DFT results

According to vdW-DF-C09, Mn<sub>3</sub>Sn (0001) (P6<sub>3</sub>/mmc) (film thickness 8.5 Å) has a work function of 4.4 eV. At the revPBE+D3(BJ) level, the (11-20) surface of AgCuAl (P3m1) (5.6 Å film) shows a work function of 4.1 eV. At the DFT-PBEsol level, CrB-type YGe (110) (Cmcm) (film thickness 12.0 Å) shows a work function of 2.5 eV. According to r2SCAN+rVV10, NbSiC<sub>2</sub> (11-20) (R3m) (film thickness 8.0 Å) has a work function of 4.1 eV.